First-principles data

crystal, case, theory, remark, "Hf 4f7/2 binding energy (referenced to the vacuum level of the adsorbate-free surface, calibrated to one measured line) [eV]"
amorphous SiO2 with 4.1 Si-CH3 per nm², "Hf atom (in HfI3; bonded to 3 I, and to O of the surface) of reacted HfI4 (split into HfI3 (on O) and I (on Si)), coverage 0.69 per nm²", HSE06 ΔSCF on r2SCAN+rVV10 geometries, "its lab check passed, but had no case like this; one small patch, and a learned potential made the glass; its calibration, in a metal, may not carry over; other products may be lower; less sure for a transition metal in a compound", 22.16